DFT results

aqueous [Pt(HSO4)(H2O)3]⁺, square planar, singlet, ligand bound by 1 sulfuryl O, protonated at sulfuryl O; ligand, in any protonation state: sulfate by ωB97M-V/SMD//B3LYP-D4 with no outer waters => Wiberg bond order from Pt to the ligand's sulfuryl O 0.40, lowest Wiberg bond order from Pt to water 0.36, highest Wiberg bond order from Pt to water 0.39